Calculated properties

With HSE06 hybrid DFT, we obtain for Ge₆O₈Si (F4̄3m) a computed minimum direct band gap of 3.54 eV and a computed electronic band gap Eg with SOC included of 3.31 eV. Calculations on Bi₂S₅Sn₂ (P3̄m1) with HSE06+D3 yield a computed minimum direct band gap of 0.69 eV, a computed electronic band gap Eg with SOC included of 0.16 eV, a density of 6.22 g/cm3 and an energy relative to competing phases of 70 meV per atom. Calculations on MgAu2(SO4)4 (Fdd2) with HSE06 hybrid DFT yield a computed minimum direct band gap of 3.73 eV, a computed electronic band gap Eg with SOC included of 3.79 eV, a density of 4.14 g/cm3 and an energy relative to competing phases of -1 meV per atom. With HSE06 hybrid DFT, we obtain for silver bismuth disulfide (R3̄m) a computed minimum direct band gap of 1.84 eV and a computed electronic band gap Eg with SOC included of 0.64 eV. In the lab, AgBiS2 (phase not stated) shows a band gap of 0.9 eV (reflectivity). With HSE06 hybrid DFT, we obtain for CdS₂Zn (P4̄m2) a computed minimum direct band gap of 2.55 eV and a computed electronic band gap Eg with SOC included of 2.53 eV. Calculations on AsCa₂InN₄ (Pmn2₁) with HSE06 hybrid DFT yield a computed minimum direct band gap of 2.19 eV, a computed electronic band gap Eg with SOC included of 2.19 eV, a density of 4.44 g/cm3 and an energy relative to competing phases of 136 meV per atom. With HSE06 hybrid DFT, we obtain for InO₄Ru (P2₁/c) a computed minimum direct band gap of 1.90 eV. Calculations on Al₂BiNdO₆ (Imm2) with HSE06 hybrid DFT (remark: 4f levels left out) yield a computed minimum direct band gap of 4.64 eV and a computed electronic band gap Eg with SOC included of 3.73 eV. Calculations on Ge₂O₇SrZr (C2) with HSE06 hybrid DFT yield a computed minimum direct band gap of 5.85 eV, a computed electronic band gap Eg with SOC included of 5.85 eV, a density of 4.72 g/cm3 and an energy relative to competing phases of 0 meV per atom. With HSE06+D3, we obtain for thulium sesquisulfide (Pnma) (remark: 4f levels left out) a computed minimum direct band gap of 1.22 eV and a computed electronic band gap Eg with SOC included of 1.19 eV. Experiment gives Tm2S3 (cubic) a band gap of 2.43 eV. Calculations on SSe₃Zn₄ (R3m) with HSE06 hybrid DFT yield a computed minimum direct band gap of 2.53 eV. Calculations on TeSe2O6 (P21/c) with HSE06 hybrid DFT yield a computed minimum direct band gap of 2.97 eV and a computed electronic band gap Eg with SOC included of 2.61 eV. Calculations on Bi₂S₈Sn₅ (P3̄m1) with HSE06+D3 yield a computed minimum direct band gap of 0.24 eV, a computed electronic band gap Eg with SOC included of 0.00 eV, a density of 5.88 g/cm3 and an energy relative to competing phases of 80 meV per atom. With HSE06 hybrid DFT, we obtain for LiN₂Nb (R3̄m) a computed minimum direct band gap of 2.28 eV and a computed electronic band gap Eg with SOC included of 1.80 eV. With HSE06 hybrid DFT, we obtain for HgI₂O₂Pb₂ (C2/m) a computed minimum direct band gap of 2.87 eV. With r2SCAN+U, we obtain for LuO₃Ti perovskite a computed minimum direct band gap of 1.36 eV.